DFT results

At the r²SCAN+rVV10 with HSE06 band edges level, a CoS2(100)/Ca2GeO4(010) stack (remark: this method failed a lab check: a barrier's change between two metals on one substrate) shows a ΦBn of 2.53 eV and a ΦBp of 2.92 eV.

According to DFT-r2SCAN, O impurity on the As site at the Pt(001)/GaAs(001) interface (areal density 1.56 × 10¹⁴ cm⁻²) (remark: a lone dopant may differ; an idealized interface; this method failed its lab check on Si and Ge) has a barrier height for electrons (ΦB,n) of 0.37 eV and a p-type Schottky barrier height of 0.59 eV.

According to r²SCAN with HSE06 band edges, CdS(0001) with a C49-TiSi2 overlayer (remark: this method failed a lab check: a barrier's change between two contacts on one III–V crystal; this method failed a lab check: a barrier's change between two nitrides or other such compounds on Si or Ge) has a ΦBn of 0.11 eV and a ΦBp of 2.05 eV.

At the r²SCAN with HSE06 band edges level, c-BN(001) with a NiAs overlayer (remark: this method failed its lab check) shows a ΦBn of 3.24 eV and a ΦBp of 2.54 eV.